## MgAgZnGa2 (Cmcm)
r2SCAN meta-GGA results
mean Bader basin volume (Mg): 6.9 Å³
mean Bader basin volume (Ag): 22.9 Å³
mean Bader basin volume (Zn): 19.1 Å³
mean Bader basin volume (Ga): 19.2 Å³

## ordered K0.5Li0.5InO2 (Cmcm)
r2SCAN meta-GGA results
nearest neighbours (Li–O): 1.87 Å
nearest neighbours (In–O): 2.16 Å
nearest neighbours (K–O): 2.67 Å

## GeO2 (I4/m)
r2SCAN+SOC results
valence spin splitting: 0.00 meV
valence spin splitting coefficient α: 0.00 eV Å
conduction spin splitting: 0.00 meV
conduction spin splitting coefficient α: 0.00 eV Å

## ZnPtTeO6 (P-31c)
r2SCAN meta-GGA results
electrons per atom (filled shells, Zn 3d): 9.9
band centre from the valence band top (filled shells, Zn 3d): -4.89 eV
electrons per atom (filled shells, Pt 5d): 7.6
band centre from the valence band top (filled shells, Pt 5d): -3.71 eV
electrons per atom (filled shells, Te 5s): 0.8
band centre from the valence band top (filled shells, Te 5s): -10.11 eV

## SmPS (Pnma)
r2SCAN meta-GGA results
elastic constant (C44): 42.6 GPa
elastic constant (C55): 42.3 GPa
elastic constant (C66): 47.2 GPa

## Al4Cu4Ca3 (I-43m)
r2SCAN meta-GGA results
volume: 19.9 Å³/atom

## Ac2PH2Cl (P-3m1)
r2SCAN meta-GGA results
energy above hull: 0.0 meV/atom
cohesive energy: 4.28 eV/atom
density: 6.77 g/cm³
formation energy with spin-orbit coupling: -1.539 eV/atom

## La2MnCrO6 (P-1)
HSE06 hybrid DFT results
sizes of the largest moments within atomic spheres (Mn): 3.28 μB
sizes of the largest moments within atomic spheres (Cr): 2.43 μB

## ZnCa2BaF8 (P-1)
r2SCAN meta-GGA results
mean Bader basin volume (Ba): 23.6 Å³
mean Bader basin volume (Ca): 12.1 Å³
mean Bader basin volume (Zn): 9.8 Å³
mean Bader basin volume (F): 15.1 Å³

## In2CuSc (Cmcm)
r2SCAN meta-GGA results
unscreened plasma energy of free electrons: 3.75 eV
least unscreened plasma energy over polarisations: 3.32 eV
lowest plasmon: 12.52 eV
sunlight absorbed by an opaque piece: 44 %
daylight through a 10 nm film: 24 %
width of hyperbolic range: 0.00 eV

## CaPt2Zn4 (P42/mnm)
r2SCAN meta-GGA results
quadrupole coupling size (Zn): 18.6 MHz
highest NQR line (Zn): 5.52 MHz

## PbC2O4·2H2O (Pnma)
r2SCAN+rVV10 results
electron density of states mass: 12 m_e
effective density of conduction states at 300 K: 1.1e+21 per cm³
distance to the next conduction band: 0.00 eV
hole mass: 2.2 m_e
hole density of states mass: 3.2 m_e
effective density of valence states at 300 K: 1.4e+20 per cm³

## Hf2ZnB2 (Cmmm)
r2SCAN meta-GGA results
formation energy: -0.75 eV/atom

## Sn3AuPd4Sr2 (P-4m2), Mössbauer hyperfine parameters of 119Sn
r2SCAN meta-GGA results
mean isomer shift against CaSnO3 or SnO2: 1.87 mm/s

## PtTe2Se2 (C2/m)
r2SCAN+rVV10 results
electrons per atom (filled shells, Pt 5d): 8.8
band centre from the Fermi level (filled shells, Pt 5d): -4.41 eV
electrons per atom (filled shells, Te 5s): 1.9
band centre from the Fermi level (filled shells, Te 5s): -11.98 eV
electrons per atom (filled shells, Te 5p): 3.8
band centre from the Fermi level (filled shells, Te 5p): -3.95 eV

## C7H11Cl4N2Sb (C2/c)
r2SCAN+rVV10 results
formation energy: -0.35 eV/atom

## HfCoRuGa (F-43m)
r2SCAN meta-GGA results
bulk modulus: 207 GPa

## Al8Cu4Ho (I4/mmm)
r2SCAN meta-GGA results
electrons per atom (filled shells, Ho 5d): 2.6
band centre from the Fermi level (filled shells, Ho 5d): -2.87 eV
electrons per atom (filled shells, Cu 3d): 9.7
band centre from the Fermi level (filled shells, Cu 3d): -4.43 eV
electrons per atom (filled shells, Al 3p): 2.3
band centre from the Fermi level (filled shells, Al 3p): -4.47 eV

## Zn2FeHf6 (P-62m)
r2SCAN meta-GGA results
plasma frequency: 2.86 eV
rms Fermi velocity: 2.38 ×10⁵ m/s
resistivity times mean free path: 16.4 ×10⁻¹⁶ Ω m²
lowest plasma frequency: 1.82 eV
highest plasma frequency: 4.22 eV
resistivity times mean free path along best axis: 8.93 ×10⁻¹⁶ Ω m²

## Ag6Y5La (Cmmm)
r2SCAN meta-GGA results
interband ε2 (3 eV): 8.3
interband ε2 (5 eV): 5.7

## Sn2AgTeS3 (R-3m), Mössbauer hyperfine parameters of 119Sn
r2SCAN+rVV10 results
mean isomer shift against CaSnO3 or SnO2: 2.05 mm/s

## Pb3O2(SO4) (dibasic lead sulfate) (Cmcm)
r2SCAN+rVV10 results
mean Bader charge (Pb): 1.39 e
mean Bader charge (S): 4.07 e
mean Bader charge (O): -1.37 e

## Ag2NpO10P2 (C2/m)
HSE06 hybrid DFT results
calculated least direct gap: 2.39 eV

## NiNb3 (Cmmm)
r2SCAN meta-GGA results
plasma frequency: 6.10 eV
rms Fermi velocity: 5.36 ×10⁵ m/s
resistivity times mean free path: 7.59 ×10⁻¹⁶ Ω m²
lowest plasma frequency: 5.03 eV
highest plasma frequency: 7.18 eV
resistivity times mean free path along best axis: 5.33 ×10⁻¹⁶ Ω m²